DFT results

1. HfWO₅ (Pmm2), N atom occupying an O lattice site (NO) (site 6 of 6), N doping level: 10%: DFT-PBEsol net magnetic moment of the simulation cell (spin only) 1.061 μ_B
2. SiGe (P2₁), neutral H interstitial (Hᵢ), 32-atom simulation cell: DFT-PBE (remark: doubtful) net magnetic moment of the simulation cell (spin only) 0.106 μ_B, largest atomic spin magnetic moment 0.004 μ_B
3. Ti₃SiO₈ (P4̄m2), H atom occupying an O lattice site (HO) (next to 2 Ti), 1 in every 16 substituted: DFT-PBEsol net magnetic moment of the simulation cell (spin only) 1 μ_B, largest atomic spin magnetic moment 0.274 μ_B
4. vacancy-ordered double perovskite rubidium hexaiodoplatinate, Se atom occupying an I lattice site (SeI), 1 in every 24 substituted: TPSS net magnetic moment of the simulation cell (spin only) 1 μ_B, largest atomic spin magnetic moment 0.446 μ_B
5. SnSi₃O₈ (Cmmm), neutral Si monovacancy (VSi) (site 2 of 2), 24-atom simulation cell: DFT-r2SCAN (remark: doubtful: the moment doesn't fit the electron count, so bands are partly filled on this k-mesh) net magnetic moment of the simulation cell (spin only) 2.339 μ_B, largest atomic spin magnetic moment 0.641 μ_B
6. SnSi₄C₅ (R3m), Sb atom occupying a Si lattice site (SbSi) (site 2 of 4), 1 in every 12 substituted: DFT-r2SCAN (remark: doubtful) net magnetic moment of the simulation cell (spin only) 0.313 μ_B, largest atomic spin magnetic moment 0.034 μ_B
7. ferroelectric lithium tantalate (R3c), neutral Ta monovacancy (VTa), 40-atom simulation cell: mBJ net magnetic moment of the simulation cell (spin only) 5 μ_B, largest atomic spin magnetic moment 0.983 μ_B
8. MgPbO₃ (R3c), Ag atom occupying a Mg lattice site (AgMg), Ag doping level: 25%: PW91 net magnetic moment of the simulation cell (spin only) 1.048 μ_B, largest atomic spin magnetic moment 0.439 μ_B
9. Ba₂OI₂ (Ibam), Se atom occupying an I lattice site (SeI), Se doping level: 25%: PBE+D3 net magnetic moment of the simulation cell (spin only) 1 μ_B, largest atomic spin magnetic moment 0.780 μ_B
10. TiSnS₃Se (P3m1), Br atom occupying a Se lattice site (BrSe), 1 in every 4 substituted: r²SCANh (remark: doubtful) net magnetic moment of the simulation cell (spin only) 0.500 μ_B, largest atomic spin magnetic moment 0.143 μ_B
11. SrInAs (P3m1), Na atom occupying a Sr lattice site (NaSr), Na doping level: 16.7%: PBE0 (remark: doubtful) net magnetic moment of the simulation cell (spin only) 0.500 μ_B, largest atomic spin magnetic moment 0.025 μ_B
12. TiSnS₄ (P3̄m1), Bi atom occupying a S lattice site (BiS) (next to 3 Ti), biaxial ε∥ = -1.2% on (0001), doping level 1/16: PBE+D3(BJ) (remark: doubtful) net magnetic moment of the simulation cell (spin only) 0.143 μ_B, largest atomic spin magnetic moment 0.031 μ_B
13. SrPbTi₂O₆ (P4mm), Cl atom occupying an O lattice site (ClO) (4-fold site), Cl doping level: 16.7%: AM05+U net magnetic moment of the simulation cell (spin only) 1 μ_B, largest atomic spin magnetic moment 0.889 μ_B
14. Ge₅SiN₈ (I4̄), neutral Ge monovacancy (VGe) (site 2 of 2), 28-atom simulation cell: DFT-PBE net magnetic moment of the simulation cell (spin only) 4 μ_B, largest atomic spin magnetic moment 0.789 μ_B
15. Ga₃AlP₂As₂ (Pmm2), Cd atom occupying a Ga lattice site (CdGa) (site 1 of 3), Cd doping level: 8.33%: DFT-PBE (remark: doubtful) net magnetic moment of the simulation cell (spin only) 0.206 μ_B, largest atomic spin magnetic moment 0.020 μ_B
16. SbSBr (Pnma), neutral S-on-Br antisite, 24-atom cell: PBE+D3(BJ) net magnetic moment of the simulation cell (spin only) 0.999 μ_B, largest atomic spin magnetic moment 0.220 μ_B
17. aluminum nitride, Si atom occupying an Al lattice site (SiAl) in a sheet, 1 in every 16 substituted: WC (remark: doubtful: the k-mesh, or the interpolation on it, may be too coarse) net magnetic moment of the simulation cell (spin only) 0.491 μ_B, largest atomic spin magnetic moment 0.027 μ_B
18. beryllium oxide (P4₂/mnm), neutral Be monovacancy (VBe), 32-atom simulation cell: RPBE+D3 net magnetic moment of the simulation cell (spin only) 2 μ_B, largest atomic spin magnetic moment 0.340 μ_B
19. TlI (I4/mmm), Cd substituting for Tl, under +1% of biaxial strain in the (001) plane, 1 in 16: r²SCAN+rVV10 net magnetic moment of the simulation cell (spin only) 1 μ_B, largest atomic spin magnetic moment 0.445 μ_B
20. zinc aluminum selenide (Ama2), As atom occupying a Se lattice site (AsSe) (next to 3 Al), As doping level: 12.5%: DFT-PBEsol (remark: doubtful: the moment doesn't fit the electron count, so bands are partly filled on this k-mesh) net magnetic moment of the simulation cell (spin only) 0.875 μ_B, largest atomic spin magnetic moment 0.617 μ_B
21. Ga₂SeS (P6̄m2), neutral F interstitial (Fᵢ), 32-atom simulation cell: PBE+D3 (remark: doubtful) net magnetic moment of the simulation cell (spin only) 0.075 μ_B, largest atomic spin magnetic moment 0.005 μ_B
22. BiSbS₃, Pb atom occupying a Bi lattice site (PbBi) in a sheet, 1 in every 4 substituted: vdW-DF-cx (remark: doubtful: the moment doesn't fit the electron count, so bands are partly filled on this k-mesh) net magnetic moment of the simulation cell (spin only) 0.778 μ_B, largest atomic spin magnetic moment 0.088 μ_B
23. YScGa4N6 (Cm), Zn substituting for Ga (site 2 of 2), 25% Zn: DFT-r2SCAN net magnetic moment of the simulation cell (spin only) 1 μ_B, largest atomic spin magnetic moment 0.236 μ_B
24. GeSi₅N₈ (I4̄), neutral N monovacancy (VN) (next to 3 Si), 28-atom simulation cell: DFT-PBE net magnetic moment of the simulation cell (spin only) 1 μ_B, largest atomic spin magnetic moment 0.179 μ_B
25. 2H-WSSe (P6₃mc), Sb atom occupying a Se lattice site (SbSe), 1 in every 8 substituted: DFT-HSE06 (remark: doubtful) net magnetic moment of the simulation cell (spin only) 0.500 μ_B, largest atomic spin magnetic moment 0.098 μ_B
26. Ba2SrTi3O9 (P4mm), Cl substituting for O (site 6 of 6), 11.1% Cl: DFT-HSE06 (remark: doubtful) net magnetic moment of the simulation cell (spin only) 0.998 μ_B, largest atomic spin magnetic moment 0.452 μ_B
27. Al2GaP2As (P3m1), neutral Al vacancy (next to 4 P), 24-atom cell: DFT-PBE (remark: doubtful: the moment doesn't fit the electron count, so bands are partly filled on this k-mesh) net magnetic moment of the simulation cell (spin only) 0.887 μ_B, largest atomic spin magnetic moment 0.172 μ_B
28. Li₂TaNbO₆ (R3), neutral Li monovacancy (VLi) (site 1 of 2), 40-atom simulation cell: DFT-PBE net magnetic moment of the simulation cell (spin only) 0.999 μ_B, largest atomic spin magnetic moment 0.113 μ_B
29. Mo₂SeTe₃ (P3m1), neutral Te monovacancy (VTe) (site 2 of 6), 36-atom simulation cell: HSE06@PBE net magnetic moment of the simulation cell (spin only) 2 μ_B, largest atomic spin magnetic moment 0.586 μ_B
30. β-hafnium nitride chloride, neutral Cl monovacancy (VCl), 24-atom simulation cell: DFT (LDA) (remark: doubtful) net magnetic moment of the simulation cell (spin only) 0.124 μ_B, largest atomic spin magnetic moment 0.028 μ_B
31. silver(III) oxide (Fdd2), neutral Ag monovacancy (VAg), 30-atom simulation cell: DFT-PBE net magnetic moment of the simulation cell (spin only) 3 μ_B, largest atomic spin magnetic moment 0.892 μ_B
32. AuScO2 (R-3m), Pb substituting for Sc, 1 in 7: DFT-PBEsol (remark: doubtful) net magnetic moment of the simulation cell (spin only) 0.998 μ_B